Calculated properties

Within r2SCAN+rVV10//rev-vdW-DF2, RhF6(ads) → RhF5(ads) + F(ads) on RhSi(011) (MnP structure, b < a < c), Si termination, Si precoverage 12.6 nm⁻² (cell cross-section 1.58 nm^2) (remark: the same calculation in rev-vdW-DF2 missed its lab check on clean surfaces' barriers; the surface itself rearranges; the layer rearranges into a higher form than its reference, and a lower one may exist; the search may have missed a lower arrangement of the layer; no saddle was found on the path; the clean surface's value is doubtful; further bonds break past the saddle) is found to have a shift in the gas-referenced energy maximum of the proposed path relative to the clean surface of -1.82 eV. Within r2SCAN+rVV10//rev-vdW-DF2, SiCl4* → SiCl3* + Cl* on F-precovered, Si-terminated Mo3Si(110) (14.8 F/nm²) (cell cross-section 1.35 nm^2) (remark: the same calculation in rev-vdW-DF2 missed its lab check on clean surfaces' barriers; the layer has a lower arrangement that the search missed; the barrier may be too high, as the path starts above the reactants' lowest state; the surface itself rearranges; the layer rearranges into a higher form than its reference, and a lower one may exist; may include a further rebuilding of the surface; no saddle was found on the path; the clean surface's value is doubtful) is found to have a shift in the gas-referenced energy maximum of the proposed path relative to the clean surface of 1.80 eV.